Computed values

Tl2Cu2SnSe4(110) surface (space group #42), 16.0 Å thick layer by DFT-LDA (remark: doubtful: the cells may differ in a second way, such as a distortion that only some of them made, so their differences needn't come from the stated change) → electron affinity χ 4.73 eV
LiBaGaP2 (space group C2/m), (001) surface, 8.3 Å film by hybrid DFT (HSE06) → electron affinity χ 2.00 eV